With RPBE, we obtain for grain boundary diffusion of W in bcc Mo along the Σ3(111)[1-10] symmetric tilt boundary (remark: the same calculation in r2SCAN missed its lab check) a migration barrier of the pair of substitutional W and a vacancy on Mo sites (along [1-10]) of 1.23 eV, a migration barrier of the pair of substitutional W and a vacancy on Mo sites (along [11-2]) of 1.23 eV, a migration barrier of the W interstitial or interstitialcy (along [1-10]) of 1.36 eV and a migration barrier of the W interstitial or interstitialcy (along [11-2]) of 1.37 eV.